Calculated properties

| crystal | space group | case | functional | remark | result |
|---|---|---|---|---|---|
| InGaZnO4 | P2/m | Ga on Zn's site next to N on O's site, Ga and Zn ordered in rows, charge +1, spin 1/2, on the O site with 2 Ga and 2 Zn at a mean 2.03 Å, about Cs symmetry, nucleus: Ga with 4 O at 1.87 to 2.17 Å and 1 N at 1.96 Å, 1.96 Å from the atom with the most spin, mean of 2 alike | HSE | the isotropic part lacks core polarization | isotropic hyperfine parameter a(⁶⁹Ga) -106 MHz; axial hyperfine coupling constant b of ⁶⁹Ga (with A∥ = a + 2b) -1.49 MHz |
| fragmentation of adsorbed SiH$_3$N(CH$_3$)$_2$ into N(CH$_3$)$_2$ and SiH$_3$ adspecies on Si-terminated NiSi$_2$(111) | - | - | optB88-vdW//rev-vdW-DF2 | the same calculation in rev-vdW-DF2 missed its lab check; only an estimate, as no saddle converged | forward barrier E$_a$,fwd, referenced to the adsorbed reactant 0.45 eV; transition-state level on the energy profile, with the gas-phase reactant as zero -0.52 eV |
| the aqueous cleavage of the Ti-N bond of Ti(OH)3-NH2 (a cluster model of the oxidised surface of a nitride of Ti) by H2O2 (keeping its O-O bond) | - | 3 further explicit waters, etchant at 1 mol/L, a path on which the metal first binds the new group | ωB97M-V/SMD//B3LYP-D4 | this method missed its lab check; includes the metal's uptake of water; the metal may hold too few waters | ΔG(separated reactants → reactant complex) at 25 °C -7.8 kJ mol⁻¹; G$_{rel}$ of the 1st TS (forming Ti–O bond, 25 °C, zero at separated reactants) -0.2 kJ mol⁻¹; free energy of intermediate 1 (bond not yet cleaved, new ligand other than water bound to the metal) at 25 °C with respect to the separated reactants -9.8 kJ mol⁻¹; G$_{rel}$ of the 2nd TS (H transfer, 25 °C, reference: reactants at infinite separation) 39.6 kJ mol⁻¹; Gibbs free energy change at 25 °C from the separated reactants to the second intermediate, with the bond intact and a new non-water ligand on the metal center -12.4 kJ mol⁻¹; free energy of the third transition state (Ti–O bond forming, hydrogen transfer) with respect to the isolated reactants at 25 °C -12.2 kJ mol⁻¹ |
| (111) surface of non-polar orthorhombic (Pbcn) HfO2 | - | with water at a chemical potential of -1.0 eV from a free molecule's energy at 0 K, lowest termination found | r2SCAN+rVV10 | not checked against measurements | water coverage 8.3 H2O per nm² |
| gas-phase dissociation Ga(allyl)Me2 → GaMe2 + allyl | - | - | ωB97M-V//ωB97X-D3(BJ) | not checked against measurements | BDE(0 K) 2.55 eV |
| α-quartz SiO$_2$(0001) with a geminal silanol density of 9.7 nm⁻² | - | etch step (*O)SiCl3 + HF(g) → *OH + SiCl3F(g) (HF breaking the last Si-O back bond; once the site has reacted with 1 HCl), lateral cell size: 1.44 nm² | r2SCAN+rVV10 | - | highest occupied energy level of the slab relative to vacuum after the reaction step and removal of any gaseous product -8.14 eV; E$_{LUMO}$ − E$_{vac}$ of the slab (after the step, any gaseous product desorbed) -1.89 eV; change in outward dipole moment per cell after the reaction step and removal of any gaseous product, relative to the surface before the step -0.12 e Å |
| Cu (copper) | Fm-3m | isolated 3.93 nm thick (100) slab, thickness 22 ML, temperature 300 K, current direction [011], resolved by atomic-sphere weights | r²SCAN | - | relative contribution of atomic layer 7 from the top to the ballistic conductance 4.6 %; relative contribution of atomic layer 8 from the top to the ballistic conductance 4.6 %; relative contribution of atomic layer 9 from the top to the ballistic conductance 4.6 %; relative contribution of atomic layer 10 from the top to the ballistic conductance 4.6 %; relative contribution of atomic layer 11 from the top to the ballistic conductance 4.6 % |
| amorphous multicomponent oxide with In, Ga and Zn cations in a mole ratio of 4:1:1 | - | Zn atom (bonded to 4 O; 3.06 Å from the defect) at interstitial H (charge -1; as a hydroxyl; nearest metals In at 2.4 Å, Zn at 2.6 Å, In at 2.8 Å, In at 2.8 Å and In at 3.1 Å) | LAK on r2SCAN geometries | such values missed their lab check; a learned potential made the glass; metals trap two of the electrons, and in HSE06 such forms are almost never as stable as charge +1; includes a lasting rearrangement of the glass | C_Q (e²qQ/h) of ⁶⁷Zn 47.7 MHz |